Simulation summary

[RPBE on r2SCAN geometries] Al (Fm3̄m), P substituting for Al at the unstable stacking fault for 1/6[112̄] slip on (111) (remark: not checked against measurements): segregation energy (on the site nearest the fault plane, negative if bound) = -0.156 eV
[RPBE on r2SCAN geometries] Ru (P6₃/mmc), Ni replacing Ru at the I1 fault, (0001) plane, (remark: not checked against measurements; the reference site may not be converged): segregation energy (on the site nearest the fault plane, negative if bound) = -0.147 eV
[r2SCAN+rVV10 on rescaled rev-vdW-DF2 geometries] Mo in place of one Si atom 0.6 Å below the Ni-terminated δ-Ni2Si(100) surface, axes b < a < c (remark: the same calculation in rev-vdW-DF2 missed its lab check on pure metals; reference state: metastable, as a structure with a displaced host atom lies lower): segregation energy (from the like site 3.5 Å deep, negative if this site is favored) = -0.16 eV
[PBEsol on rescaled r2SCAN geometries (VASP)] C (Fd-3m), interstitial He at the intrinsic stacking fault on (111), charge 0 (remark: not checked against measurements): segregation energy (on the lowest site in the fault, negative if bound) = -1.398 eV